First-principles data

Q: What does harmonic transition-state theory on rev-vdW-DF2 give for OCHCC(O)O* dissociation into CC(O)O* and HCO* on Ir(100) (remark: this method missed its lab check on barriers)?
A: The log10 k_fwd (s⁻¹) at 200 °C is 1.7, the log10 k_fwd (s⁻¹) at 300 °C is 3.7, the log10 k_fwd (s⁻¹) at 400 °C is 5.1 and the lg(k_rev/s⁻¹) at 300 °C, site-normalised, unit coverages is 4.1.

Q: What does harmonic transition-state theory on RPBE//rev-vdW-DF2 give for the reaction SiH3CH3* → CH3* + SiH3* on Si-terminated MnP-type RhSi(011) (axes b < a < c) precovered with 4.4 CH2CHCH2 per nm² (A = 1.58 nm²) (remark: the barrier may be too high, as the path starts above the reactants' lowest state; the layer rearranges into a higher form than its reference, and a lower one may exist; the reactant is unbound in this method, so this means little)?
A: The log10 k_fwd (s⁻¹) at 200 °C is -51.4, the log10 k_fwd (s⁻¹) at 300 °C is -40.5 and the log10 k_fwd (s⁻¹) at 400 °C is -32.9.

Q: What does harmonic transition-state theory on RPBE//rev-vdW-DF2 give for the reaction SiH3Cl* → SiH3* + Cl* on Si-terminated CoSi2(111) precovered with 2.7 Me-amd per nm² (1.49 nm² cell, Me-amd: N,N'-dimethylacetamidinate) (remark: the layer has a lower arrangement that the search missed; the saddle is mainly another motion than the bond's breaking; the reactant is unbound in this method, so this means little)?
A: The log10 k_fwd (s⁻¹) at 200 °C is -1.8, the log10 k_fwd (s⁻¹) at 300 °C is 0.5 and the log10 k_fwd (s⁻¹) at 400 °C is 2.2.

Task: estimate the harmonic transition-state theory on optB88-vdW//rev-vdW-DF2 result for the elementary reaction Ta(CH₃)₃Cl₂* + H* → Ta(CH₃)₃Cl* + HCl* on ε-TaN(10-11) with N termination (remark: the same calculation in rev-vdW-DF2 missed its lab check on barriers; a much lower path may exist; only an estimate, as no saddle converged; a reactant or product has no intact minimum).
Answer: log10 of the forward rate constant in s⁻¹ at 200 °C, per site at unit coverages -14.8, log10 of the forward rate constant in s⁻¹ at 300 °C, per site at unit coverages -9.8 and log10 of the forward rate constant in s⁻¹ at 400 °C, per site at unit coverages -6.2

Q: What does harmonic transition-state theory on rev-vdW-DF2 give for MoI₄* + SiCl₃* → MoI₃* + SiCl₃I* on the Mo/Si-terminated tetragonal MoSi₂(110) surface (remark: this method missed its lab check on barriers)?
A: The log10 of the forward rate constant in s⁻¹ at 200 °C, per site at unit coverages is 3.7, the log10 of the forward rate constant in s⁻¹ at 300 °C, per site at unit coverages is 5.3, the log10 of the forward rate constant in s⁻¹ at 400 °C, per site at unit coverages is 6.4 and the lg(k_rev/s⁻¹) at 300 °C, site-normalised, unit coverages is 11.5.

Q: What does harmonic transition-state theory on optB88-vdW//rev-vdW-DF2 give for the conversion of Al(N(CH₃)₂)3 and NiCl₂ into Al(N(CH₃)₂)3Cl and NiCl (all adsorbed) on the aluminum-terminated (100) face of NiAl (remark: the same calculation in rev-vdW-DF2 missed its lab check on barriers; close to its periodic image, so may depend on the cell's size)?
A: The log10 of the forward rate constant in s⁻¹ at 200 °C, per site at unit coverages is 1.8, the log10 of the forward rate constant in s⁻¹ at 300 °C, per site at unit coverages is 3.5, the log10 of the forward rate constant in s⁻¹ at 400 °C, per site at unit coverages is 4.8 and the lg(k_rev/s⁻¹) at 300 °C, site-normalised, unit coverages is 6.2.

Task: estimate the harmonic transition-state theory on r²SCAN+rVV10//rev-vdW-DF2 result for the bond-breaking step SiH₄* → SiH₃* + H* on chlorine-precovered rhodium (211), 5.6 Cl nm⁻² (A = 1.07 nm²) (remark: the same calculation in rev-vdW-DF2 missed its lab check on clean surfaces' barriers; an adsorbed state may be short-lived; only a state on top of the layer, and a chemisorbed one may have been missed; it may split as it lands; no saddle, as the path falls straight to the products; the slab's lower magnetic state isn't used).
Answer: log10 k_fwd (s⁻¹) at 200 °C 12.7, log10 k_fwd (s⁻¹) at 300 °C 12.4 and log10 k_fwd (s⁻¹) at 400 °C 12.2

Task: estimate the harmonic transition-state theory on rev-vdW-DF2 result for the reaction Hf(MeCp)(NH2)* + H* → Hf(NH2)* + MeCpH* on Hf/N-terminated HfN(100) (MeCpH: 1-methylcyclopentadiene) (remark: this method missed its lab check on barriers; only an estimate, as no saddle converged).
Answer: log10 of the forward rate constant in s⁻¹ at 200 °C, per site at unit coverages -22.3, log10 of the forward rate constant in s⁻¹ at 300 °C, per site at unit coverages -16.0, log10 of the forward rate constant in s⁻¹ at 400 °C, per site at unit coverages -11.6 and lg(k_rev/s⁻¹) at 300 °C, site-normalised, unit coverages 2.9